Simulation summary

We ran r²SCAN+rVV10 on Ag3Hg in Pm-3m, #221 and found that its density of states within about 0.2 eV of the Fermi level is 0.248 states/eV per atom, its mean Fermi velocity is 13.75 10⁵ m/s, its shear modulus (Hill average) is 26.43 GPa, its Young's modulus (Hill average) is 73.02 GPa, its elastic constant C11 is 121.9 GPa and its elastic constant C12 is 93.34 GPa. We ran DFT (LDA) on ordered Hf0.5Ti0.5Se2 in R-3m, #166 (external pressure of 6 GPa) and found that its density of states within about 0.2 eV of the Fermi level is 0.566 states/eV per atom.